{"formula": "amorphous 5:1:6 indium-gallium-zinc oxide", "case": "O atom (bonded to 2 In and 2 Zn at 1.96 to 2.19 Å), quenched sample no. 5, free of defects", "xc": "HSE06 on r²SCAN geometries", "remark": "such values missed their lab check; a learned potential made the glass", "quadrupole coupling C_Q of ¹⁷O [MHz]": -1.50}
{"formula": "amorphous In-Ga oxide (In:Ga = 1:2)", "case": "O atom (bonded to 1 In and 2 Ga; 3.06 Å from the defect) at interstitial H (charge +1; as a hydroxyl; nearest metals Ga at 2.2 Å, Ga at 2.4 Å, Ga at 2.7 Å, Ga at 2.7 Å and Ga at 2.8 Å)", "xc": "LAK on r²SCAN geometries", "remark": "such values missed their lab check; a learned potential made the glass; includes a lasting rearrangement of the glass", "quadrupole coupling C_Q of ¹⁷O [MHz]": 4.77}
{"formula": "amorphous 3:2:1 indium-gallium-zinc oxide", "case": "O atom (bonded to 2 Ga and 1 Zn at 1.85 to 2.00 Å), quenched sample no. 4, free of defects", "xc": "HSE06 on r²SCAN geometries", "remark": "such values missed their lab check; a learned potential made the glass", "quadrupole coupling C_Q of ¹⁷O [MHz]": 5.90}
{"formula": "amorphous 1:1:4 indium-gallium-zinc oxide", "case": "O atom (bonded to 1 In and 3 Zn; to 2 In and 2 Zn without the defect; 3.55 Å from the defect) at interstitial H (charge -1; as a hydroxyl; nearest metals Ga at 2.4 Å, Ga at 2.6 Å, Ga at 2.6 Å, Zn at 2.7 Å and Zn at 2.8 Å)", "xc": "HSE06 on r²SCAN geometries", "remark": "such values missed their lab check; a learned potential made the glass; it may ionize in a larger cell; metals trap two of the electrons, and in HSE06 such forms are almost never as stable as charge +1; includes a lasting rearrangement of the glass", "quadrupole coupling C_Q of ¹⁷O [MHz]": -2.50}